Within r2SCAN+rVV10, CdSi₄P₄Cl₂ [P312] is found to have a theoretical band gap of 0.9 eV.

Within r2SCAN+rVV10, PtK₂Rb₂H₄ [I4/mmm] is found to have a theoretical band gap of 1.5 eV.